| Formula | Space group | System | Theory | Remark | Surface energy per unit area [J m-2] |
|---|---|---|---|---|---|
| RuNi2Cu | P-6m2 | (11-20) facet, d_slab = 3.8 Å | SevenNet-l3i5 (machine-learned potential) | - | 2.1 |
| RuRhAlSi | F-43m | (110) facet, d_slab = 8.3 Å | DFT (LDA) | doubtful: it includes the strain energy of another functional's geometry | 1.9 |
| TaMo2CN2 | P-6m2 | (11-20) facet, d_slab = 5.8 Å | SevenNet-0 (machine-learned potential) | - | 1.9 |
| Sc2MoO6 | P42/mnm | (001) surface, 18.5 Å film | DFT-HSE06 | - | 1.4 |
| Sc5Al3 | I4/mmm | (100) surface, 8.7 Å film | DFT-PBEsol | - | 1.4 |
| TlCdSbBr6 | P312 | (11-20) facet, d_slab = 7.1 Å | DFT-HSE06 | - | 0.0 |
| Ni2AuCu | P4mm | (110) facet, d_slab = 5.7 Å | BEEF-vdW | doubtful: it includes the strain energy of another functional's geometry | 1.4 |
| YPdAs | Pnma | (100) facet, d_slab = 13.9 Å | HISS+SOC | doubtful: it includes the strain energy of another functional's geometry | 1.5 |